First-principles data

When the model's only In atom bonded to four O in the amorphous In3GaZn2O8 in a stack of bilayer of a-HfO2 on top of a-In3GaZn2O8 is calculated with PBEsol on HSE06 geometries (remark: atoms' shifts narrowly missed their lab check; one small model of the interface), the initial-state XPS shift of the In 3d line relative to its mean position within the amorphous In3GaZn2O8 is -0.09 eV.
When the model's only In atom bonded to two As, one H and one O in the InAs in a stack of Al2O3 on In-terminated InAs(001) is calculated with PBEsol on HSE06 geometries (remark: atoms' shifts narrowly missed their lab check; one small model of the interface), the initial-state In 3d binding-energy shift (relative to the mean line inside the InAs) is -0.62 eV.